First-principles data

* Cs2SrCeSe4 (space group #10): r²SCAN+rVV10 EFG tensor eigenvalue Vzz for Sr 3.03 ×10²¹ V/m², EFG asymmetry parameter η at the Sr site 0.49, size of the Sr NMR quadrupolar coupling CQ 22.4 MHz, maximum strontium nuclear quadrupole resonance (NQR) frequency 3.65 MHz, EFG tensor eigenvalue Vzz for Ce 8.81 ×10²¹ V/m², EFG asymmetry parameter η at the Ce site 0.80
* Mg4CuAu2 (space group R-3m): r2SCAN meta-GGA interband ε2 at 0.5 eV 53, interband ε2 at 0.75 eV 63, interband ε2 at 1 eV 61, interband ε2 at 1.25 eV 37, interband ε2 at 1.5 eV 20, interband ε2 at 2 eV 12